Simulation summary

## O vacancy near the interface of m-ZrO₂(001) on a-SiO₂, 6.2 Å into the amorphous SiO2 from interface 2, at a site bonded to 2 Si
HSE results
remark: one site in one model; a metastable level; includes a wider rearrangement of the stack; not converged with the cell's size; this method missed its lab check
vertical trap level, charge +2 to +1, above the monoclinic ZrO₂ valence band edge: 5.39 eV
E(q = +1, geometry of q = +2) − E(q = +1, relaxed geometry): 2.12 eV
vertical trap level, charge +1 to +2, above the monoclinic ZrO₂ valence band edge: 1.07 eV
E(q = +2, geometry of q = +1) − E(q = +2, relaxed geometry): 2.20 eV
ΔQ = (Σ mi ΔR_i²)^½ between charge states +2 and +1: 3.1 amu^½ Å